Q: What does HSE06 on r2SCAN geometries give for BP (F-43m) with C on 6.25% of the P sites (2.7×10²¹ cm⁻³) (periodic array of neutral dopants, at the undoped r2SCAN lattice, no spin-orbit coupling) (remark: not checked against measurements)?
A: The doping-induced valence band edge shift (aligned at the host cores) is 0.285 eV, the VBM spectral weight is 98 %, the C share of the VB edge is 4.1 %, the E_C(doped) − E_C(undoped) with the host cores aligned is 0.210 eV, the fraction of spectral weight preserved at the conduction band edge is 99 % and the projection of the CBM state onto C is 0.7 %.

Task: estimate the TASK on r2SCAN geometries result for ZnSe (F-43m) with P on 6.25% of the Se sites (1.4×10²¹ cm⁻³) (periodic array of neutral dopants, at the undoped r2SCAN lattice, no spin-orbit coupling) (remark: not checked against measurements).
Answer: doping-induced valence band edge shift (aligned at the host cores) 0.216 eV, VBM spectral weight 89 %, P share of the VB edge 12 %, E_C(doped) − E_C(undoped) with the host cores aligned 0.162 eV, fraction of spectral weight preserved at the conduction band edge 99 % and projection of the CBM state onto P 3.0 %

Q: What does r2SCAN on r2SCAN+rVV10 geometries give for 2H-stacked MoTe₂ (P63/mmc) in which vanadium substitutes for 2% of the molybdenum atoms (impurity density 2.6×10²⁰ cm⁻³) (non-SOC calculation, bulk layered phase, ordered array of charge-neutral dopants, undoped lattice constants from r2SCAN+rVV10) (remark: not checked against measurements)?
A: The doping-induced valence band edge shift (aligned at the host cores) is 0.037 eV, the VBM spectral weight is 92 %, the V share of the VB edge is 4.7 %, the E_C(doped) − E_C(undoped) with the host cores aligned is 0.013 eV, the fraction of spectral weight preserved at the conduction band edge is 99 % and the projection of the CBM state onto V is 1.3 %.

Q: What does TASK on r2SCAN geometries give for R3m InGaZnO₄ with Sb substituted for 6.25% of the Ga atoms (7.7×10²⁰ cm⁻³) (Ga and Zn separated into different layers, periodic neutral dopants, undoped r2SCAN lattice parameters, site sym. 3m, w/o SOC) (remark: not checked against measurements; another form is close in energy, and other methods may prefer it)?
A: The doping-induced valence band edge shift (aligned at the host cores) is 0.005 eV, the VBM spectral weight is 98 % and the Sb share of the VB edge is 0.1 %.

Task: estimate the HSE06 on r2SCAN geometries result for Sn-doped Si₃Ge (P-4m2, 1.04% of Si sites substituted, 3.8×10²⁰ cm⁻³) (chemically ordered alloy, supercell of neutral dopants, mm2 dopant site with 2 Si and 2 Ge nearest neighbors, lattice constants from undoped r2SCAN, SOC not included) (remark: not checked against measurements; another form is close in energy, and other methods may prefer it).
Answer: doping-induced valence band edge shift (aligned at the host cores) 0.021 eV, VBM spectral weight 98 %, Sn share of the VB edge 2.2 %, E_C(doped) − E_C(undoped) with the host cores aligned -0.001 eV, fraction of spectral weight preserved at the conduction band edge 99 % and projection of the CBM state onto Sn 0.8 %

Task: estimate the LAK on r2SCAN geometries result for the monoclinic β polymorph of Ga₂O₃ (C2/m) with Ga-site Re doping (site fraction 8.33%, dopant density 3.2×10²¹/cm³) (neutral dopant in a periodic supercell, site coordinated by 6 O, undoped r2SCAN lattice parameters, without SOC) (remark: not checked against measurements; dopant states pin the Fermi level, so the carrier count is an estimate).
Answer: doping-induced valence band edge shift (aligned at the host cores) -0.103 eV, VBM spectral weight 96 %, Re share of the VB edge 0.3 %, valence band edge spin splitting (minority minus majority) 0.041 eV, E_C(doped) − E_C(undoped) with the host cores aligned 0.150 eV and fraction of spectral weight preserved at the conduction band edge 85 %

Task: estimate the TASK on r2SCAN geometries result for Si₃Ge (P-4m2) at a substitutional Pb doping level of 1.5×10²¹/cm³ (4.17% of Si positions) (chemically ordered alloy, supercell of neutral dopants, mm2 dopant site with 2 Si and 2 Ge nearest neighbors, lattice constants from undoped r2SCAN, SOC not included) (remark: not checked against measurements; another form is close in energy, and other methods may prefer it).
Answer: doping-induced valence band edge shift (aligned at the host cores) 0.114 eV, VBM spectral weight 92 %, Pb share of the VB edge 7.6 %, E_C(doped) − E_C(undoped) with the host cores aligned 0.021 eV, fraction of spectral weight preserved at the conduction band edge 96 % and projection of the CBM state onto Pb 1.9 %

Q: What does TASK on r2SCAN geometries give for BAs (space group F-43m) doped with Cd to 1.1×10²¹ cm⁻³ (3.12% substitution of B) (neutral dopants on a regular lattice, r2SCAN cell of the dopant-free crystal, SOC off) (remark: not checked against measurements)?
A: The doping-induced valence band edge shift (aligned at the host cores) is 0.368 eV, the VBM spectral weight is 73 %, the Cd share of the VB edge is 7.8 %, the E_C(doped) − E_C(undoped) with the host cores aligned is 0.070 eV, the fraction of spectral weight preserved at the conduction band edge is 94 % and the projection of the CBM state onto Cd is 1.7 %.